Ir₂Zn₃ (C2/m) by r2SCAN meta-GGA => average Bader volume per Ir atom 18.1 Å3, average Bader volume per Zn atom 11.1 Å3
Rb2PdCl3F (Amm2) by r2SCAN+rVV10 => energy separation ΔE to the next valence band 0.10 eV